Calculated properties

With r²SCAN+rVV10, we obtain for GeNb2O7 in #8 a magnetic moment of 0.00 μB/atom.